DFT results

At the HSE06 ΔSCF on r2SCAN geometries level, a nearest-neighbor Cl_C–Sc_Si pair in 4H-silicon carbide (4H polytype, charge -2, on the C site with 4 Si at 1.88 to 1.90 Å and the Si site with 4 C at 1.88 to 1.89 Å, atom: Sc with 3 C at 2.07 to 2.14 Å and 1 Cl at 2.31 Å, part of the defect) (remark: such values missed their lab check, which had only other elements) shows a Sc 2p core-level binding energy shift relative to substitutional Sc on the Si site in charge state -1 of 0.20 eV.
According to PBEsol at r2SCAN's lattice, N on O's site next to Zn on In's site in bixbyite In2O3 in Ia-3 (charge +3, C1 symmetry) has an average distance between the defect N atom and 2 neighboring O atoms of 1.339 Å.
At the r2SCAN+rVV10 level, the reaction Nb-O + HF → Nb-F + H-O of one molecule with one Nb-O bond in Nb2O5 glass (mean over 3 typical bonds) (remark: barely checked against measurements; a learned potential made the glass; probably about 0.2 eV too low, to judge by coupled cluster on molecules; the search is unsure in glasses with a metal; many such bonds gave no path; at some sites the attacked bond doesn't fully break; at some sites a higher saddle may lie on the way) shows an energy of the transition state with respect to the separated reactants (free molecule and glass) of 0.21 eV.
According to hybrid DFT (HSE06), a Si_i center in cubic Ga3AlP4 in P-43m, cubic (an ordered alloy) (remark: the guest may have taken a host atom's site) has a nearest-neighbour distance dNN of Si (neighbour: P), charge +4 of 2.25 Å, a nearest-neighbour distance dNN of Si (neighbour: P), charge 0 of 2.27 Å and a nearest-neighbour distance dNN of Si (neighbour: Ga), charge -2 of 2.32 Å.
According to transition-state theory on RPBE//r2SCAN+rVV10, the etch step (*N)2SiF2 + H(g) → (*N)SiF2• + *NH (H• breaking the Si-N back bond, from the N side; once the site has reacted with 1 HF) on amorphous Si3N4 with 4.3 F and 4.3 NH per nm² (at a site with one Si that starts bonded to F at 1.58, F at 1.58, N at 1.72 and N at 1.74 Å, whose 1.74 Å bond breaks, 1.16 nm² cell) (remark: r2SCAN+rVV10 missed its lab check on barriers; a lower path may exist; its edge-sharing tetrahedra may be unusually reactive; one patch of a glass that a learned potential made; one site of one small amorphous model; semilocal DFT tends to lower or remove radicals' barriers; the surface is metastable, as it has a lower form) has a log10 of the reaction rate per free site in s⁻¹ from the gas phase at 1 Torr and 25 °C of -15.7, a log10 of the reaction rate per free site in s⁻¹ from the gas phase at 1 Torr and 250 °C of -6.8 and a log10 of the reaction rate per free site in s⁻¹ from the gas phase at 1 Torr and 600 °C of -2.1.
At the ωB97M-V with measured sublimation enthalpies and rev-vdW-DF2's formation energy of the solid level, the reaction 1/2 [ScI3]2(g) + 6 SiH2I2(g) → ScSi(s) + 5 SiHI3(g) + 7/2 H2(g) (remark: this method missed its lab check) shows a 298 K reaction enthalpy of 0.89 eV.
According to DFT (r2SCAN), an O atom (bonded to 2 In and 2 Zn at 2.02 to 2.20 Å) in a-In-Zn-O (cation ratio In:Zn = 1:2) (defect-free, quenched sample 5) (remark: such values missed their lab check; a learned potential made the glass) has a NQCC C_Q for ¹⁷O of -3.18 MHz and an asymmetry parameter of the nuclear quadrupole interaction of 0.41.
At the hybrid DFT (HSE06) level, a nearest-neighbor F_N–S_N pair in wurtzite gallium(III) nitride in P63mc, hexagonal (net spin 1 μB at charge +2 and 0 μB at charge +1) (remark: one charge is never the lowest (negative U); the pair isn't bound at some charges; such values missed their lab check) shows an energy released on relaxing charge state +2 from the equilibrium geometry of charge state +1 to its own of 1.02 eV, a mean number of phonons emitted (Huang–Rhys factor) on relaxing in charge state +2 from the charge +1 geometry of 42, a ħΩ (charge +2, +2/+1 configuration coordinate) of 22 meV, an energy released on relaxing charge state +1 from the equilibrium geometry of charge state +2 to its own of 1.09 eV, a mean number of phonons emitted (Huang–Rhys factor) on relaxing in charge state +1 from the charge +2 geometry of 33 and a ħΩ (charge +1, +2/+1 configuration coordinate) of 30 meV.